Calculated properties

r²SCAN gives Zn2YSnN (P4/mmm) a density of states within about 0.2 eV of the Fermi level of 0.121 states/eV per atom, a Drude plasma energy (mean over directions) of 3.500 eV, a Drude plasma energy (in the basal plane) of 3.928 eV, a Drude plasma energy (along c) of 2.429 eV, a resistivity times mean free path, ρλ (mean over directions) of 36.68 10⁻¹⁶ Ω m² and a resistivity times mean free path, ρλ (in the basal plane) of 29.27 10⁻¹⁶ Ω m². HISS predicts that Ag3 Pt2 Y1 (Imm2) has a density of states within about 0.2 eV of the Fermi level of 0.220 states/eV per atom. HSE06 predicts that Ag1 Cu2 Zn1 (P4/mmm) has a density of states within about 0.2 eV of the Fermi level of 0.246 states/eV per atom. PBEsol predicts that Ta4GeSi (I422) (on the lattice of Hf4GeSi) has a density of states within about 0.2 eV of the Fermi level of 0.627 states/eV per atom, a Drude plasma energy (mean over directions) of 3.237 eV, a Drude plasma energy (in the basal plane) of 2.883 eV, a Drude plasma energy (along c) of 3.848 eV, a resistivity times mean free path, ρλ (mean over directions) of 17.92 10⁻¹⁶ Ω m² and a resistivity times mean free path, ρλ (in the basal plane) of 20.93 10⁻¹⁶ Ω m². r²SCAN gives Mg2 Pd1 (P-3m1) a density of states within about 0.2 eV of the Fermi level of 0.341 states/eV per atom, a Drude plasma energy (mean over directions) of 7.392 eV, a Drude plasma energy (in the basal plane) of 7.482 eV, a Drude plasma energy (along c) of 7.209 eV, a resistivity times mean free path, ρλ (mean over directions) of 9.616 10⁻¹⁶ Ω m² and a resistivity times mean free path, ρλ (in the basal plane) of 9.385 10⁻¹⁶ Ω m². LDA gives TaFeCoPb (F-43m) a density of states within about 0.2 eV of the Fermi level of 0.370 states/eV per atom, a mean Fermi velocity of 2.546 10⁵ m/s, a spin polarisation near the Fermi level of 52.37 % and a largest spin moment on one atom of 1.091 μB. LDA predicts that B2 N1 Sb1 (R3m) has a density of states within about 0.2 eV of the Fermi level of 0.166 states/eV per atom. r2SCAN+SOC predicts that Ca1 Sr4 (R-3m) (on the lattice of BaSr4) has a density of states within about 0.2 eV of the Fermi level of 1.596 states/eV per atom. r2SCAN+SOC predicts that ScHfMo4 (F-43m) has a density of states within about 0.2 eV of the Fermi level of 0.714 states/eV per atom. r2SCAN+rVV10 predicts that Ag1 F5 Rb2 (P4/mmm) has a density of states within about 0.2 eV of the Fermi level of 0.631 states/eV per atom. LDA (VWN) predicts that Al1 O6 Ru1 Sr2 (Fm-3m) (remark: not the ground state) has a density of states within about 0.2 eV of the Fermi level of 0.519 states/eV per atom, a spin polarisation near the Fermi level of -3.39 % and a largest spin moment on one atom of 0.822 μB. r2SCAN+rVV10 predicts that C4 Si1 Ti2 V1 (P3m1) has a density of states within about 0.2 eV of the Fermi level of 0.316 states/eV per atom. LDA (VWN) predicts that Cu1 Sb2 (Pnnm) has a density of states within about 0.2 eV of the Fermi level of 0.477 states/eV per atom. HSE06 predicts that Rh2 Ta1 (Cmmm) has a density of states within about 0.2 eV of the Fermi level of 0.315 states/eV per atom. r²SCAN gives In1 Pt2 Zn1 (Pmmm) a density of states within about 0.2 eV of the Fermi level of 0.252 states/eV per atom, a Drude plasma energy (mean over directions) of 6.892 eV and a resistivity times mean free path, ρλ (mean over directions) of 12.52 10⁻¹⁶ Ω m². WC gives Ti2Mo2Ru (I4/mmm) a density of states within about 0.2 eV of the Fermi level of 0.496 states/eV per atom.